Calculations on an In atom (bonded to 5 O; 3.60 Å from the defect) at an O vacancy (charge +2; the missing O was bonded to 2 In, 1 Ga and 1 Zn; nearest metals Zn at 1.9 Å, Ga at 2.0 Å, In at 2.3 Å, In at 3.1 Å and In at 3.6 Å) in amorphous InGaZnO4 of low density (5.24 g/cm³) with LAK on r2SCAN geometries (remark: such values missed their lab check, which had only other elements; a learned potential made the glass; includes a lasting rearrangement of the glass) yield a ¹¹⁵In quadrupolar coupling constant C_Q of 170 MHz.